Simulation summary

gaseous NbCl4(SMe) (name: tetrachloro(methanethiolato)niobium) was studied in ωB97M-V//ωB97X-D3(BJ), where its S(3p) character of the hole left by vertical ionisation equals 74 %, its Cl(3p) character of the hole left by vertical ionisation equals 12 %, its Nb(4d) character of the hole left by vertical ionisation equals 7 %, its H(1s) character of the hole left by vertical ionisation equals 4 % and its rms radius of the orbital vacated by ionization without geometry relaxation equals 1.8 Å.

gaseous SnH3(SMe) (name: trihydrido(methanethiolato)tin) was studied in ωB97M-V//ωB97X-D3(BJ), where its S(3p) character of the hole left by vertical ionisation equals 88 %, its H(1s) character of the hole left by vertical ionisation equals 11 % and its rms radius of the orbital vacated by ionization without geometry relaxation equals 1.6 Å.

Within ωB97M-V//ωB97X-D3(BJ), gaseous SMe (name: methanethiyl radical) is found to have a S(3p) character of the hole left by vertical ionisation of 93 %, a H(1s) character of the hole left by vertical ionisation of 6 % and an rms radius of the orbital vacated by ionization without geometry relaxation of 1.4 Å.

gaseous MgCl(SH) (name: chloro(sulfanyl)magnesium) was studied in ωB97M-V//ωB97X-D3(BJ), where its S(3p) character of the hole left by vertical ionisation equals 98 % and its rms radius of the orbital vacated by ionization without geometry relaxation equals 1.3 Å.

gaseous SF2Br (name: bromodifluorosulfur) was studied in ωB97M-V//ωB97X-D3(BJ), where its S(3p) character of the hole left by vertical ionisation equals 57 %, its F(2p) character of the hole left by vertical ionisation equals 23 %, its Br(4p) character of the hole left by vertical ionisation equals 18 % and its rms radius of the orbital vacated by ionization without geometry relaxation equals 1.6 Å.

Within ωB97M-V//ωB97X-D3(BJ), gaseous HfS2 (name: hafnium disulfide) is found to have a S(3p) character of the hole left by vertical ionisation of 93 %, a Hf(5d) character of the hole left by vertical ionisation of 4 % and an rms radius of the orbital vacated by ionization without geometry relaxation of 2.2 Å.

Within ωB97M-V//ωB97X-D3(BJ), gaseous La(SH)3 (name: tris(sulfanyl)lanthanum) is found to have a S(3p) character of the hole left by vertical ionisation of 98 % and an rms radius of the orbital vacated by ionization without geometry relaxation of 2.9 Å.

Within ωB97M-V//ωB97X-D3(BJ), gaseous TiH3(SH) (name: trihydrido(sulfanyl)titanium) is found to have a S(3p) character of the hole left by vertical ionisation of 86 %, a Ti(3d) character of the hole left by vertical ionisation of 9 % and an rms radius of the orbital vacated by ionization without geometry relaxation of 1.4 Å.